Calculations on the (110) surface of Ca2NbN3 in C2/c (10.8 Å film) with hybrid DFT (HSE06) yield a calculated band gap of 1.8 eV.

Calculations on a CaLa2Ni4Ga2(110) slab in C2/m (7.6 Å thin film) with hybrid DFT (HSE06) yield a calculated band gap of 0.0 eV.

Calculations on the (10-10) surface of Li3LaAs2 in P-3m1 (14.9 Å film) with HSE12s yield a calculated band gap of 0.8 eV.

Calculations on a (010) film of Ta3Mo2Rh (thickness ≈ 13 Å, indexed as {110} in the underlying cubic cell, W substituted for the outermost Mo) with hybrid DFT (HSE06) yield a calculated band gap of 0.0 eV.

Calculations on a VMnRuCo(110) slab in F-43m (8.2 Å thin film) with DFT-PBEsol (remark: doubtful) yield a calculated band gap of 0.0 eV.

Calculations on Rb2ZnGe in Cmcm with hybrid DFT (HSE06) yield a calculated band gap of 0.8 eV.

With DFT (r2SCAN), we obtain for Hf2ZrTiGe4O16 in Pmm2 a calculated band gap of 2.1 eV.

With vdW-DF, we obtain for a La3NOS2(100) slab in C2/m (7.8 Å thin film) a calculated band gap of 1.4 eV.

With hybrid DFT (HSE06), we obtain for a HfAu5(100) slab in Cmmm (13.0 Å thin film) a calculated band gap of 0.0 eV.

Calculations on a SnTe5(100) slab in P2/m (21.9 Å thin film) with hybrid DFT (HSE06) yield a calculated band gap of 0.0 eV.

Calculations on Hf2SeTe3 in Pm with r2SCAN+D3(BJ) yield a calculated band gap of 0.0 eV.

Calculations on an YbAg2Si2(100) slab in I4/mmm (8.3 Å thin film) with HISS yield a calculated band gap of 0.0 eV.

With sX-LDA, we obtain for a BaPbF6(11-20) slab in R-3 (11.1 Å thin film) a calculated band gap of 5.3 eV.

Calculations on a ZrMo4(100) slab in I4/m (7.2 Å thin film) with DFT (r2SCAN) yield a calculated band gap of 0.0 eV.

With DFT-PBEsol, we obtain for CdScBi in P4/nmm a calculated band gap of 0.0 eV.

Calculations on a Ca2AgIn(110) slab in Fm-3m (7.9 Å thin film) with hybrid DFT (HSE06) yield a calculated band gap of 0.0 eV.

With hybrid DFT (HSE06), we obtain for InAl4P4As in Imm2 a calculated band gap of 1.9 eV.

Calculations on the (010) surface of Pd5Se in C2/m (10.8 Å film) with HISS yield a calculated band gap of 0.0 eV.

Calculations on a PtSe(110) slab in P42/m (11.9 Å thin film) with TASK yield a calculated band gap of 0.0 eV.

Calculations on Sc6AlN7 in C2/m with hybrid DFT (HSE06) yield a calculated band gap of 1.2 eV.

Calculations on an AlBAs2(11-20) slab in R3m (9.2 Å thin film) with DFT (r2SCAN) yield a calculated band gap of 0.8 eV.

Calculations on a sheet of HfSeHBr in R3m (N = 2 layers) with HISS+SOC yield a calculated band gap of 1.8 eV.

With hybrid DFT (HSE06), we obtain for a (001) film of NbIr (about 10 Å thick) a calculated band gap of 0.0 eV.

Calculations on a Hf2CuSi4(001) slab in Cmcm (5.5 Å thin film) with hybrid DFT (HSE06) yield a calculated band gap of 0.0 eV.

Calculations on a CdHgZnS3(100) slab in P21 (12.0 Å thin film) with hybrid DFT (HSE06) yield a calculated band gap of 2.4 eV.

Calculations on a sheet of Hf2TiSe4Te2 in Cm (N = 2 layers) with r2SCAN+D3(BJ) yield a calculated band gap of 0.0 eV.

Calculations on a (001) film of Ag2In (film thickness ca. 12 Å, {0001} surface in the underlying hexagonal setting, Sn substitution at the outermost In positions) with hybrid DFT (HSE06) yield a calculated band gap of 0.0 eV.

Calculations on a Sr2Ca2Mg(110) slab in I4/mmm (5.9 Å thin film) with hybrid DFT (HSE06) yield a calculated band gap of 0.0 eV.

Calculations on a (101) film of VMo4Si3 (about 11 Å thick (on the ordered crystal's own axes), with Nb for the outermost Mo) with vdW-DF-cx yield a calculated band gap of 0.0 eV.

Calculations on Sn5CdSe6 in C2/m with hybrid DFT (HSE06) yield a calculated band gap of 0.4 eV.

Calculations on an Al8Si(101) slab in I4/mmm (14.4 Å thin film) with HSE12 yield a calculated band gap of 0.0 eV.

Calculations on an InGaPAs(010) slab in Pmm2 (10.2 Å thin film) with DFT-PBEsol yield a calculated band gap of 0.6 eV.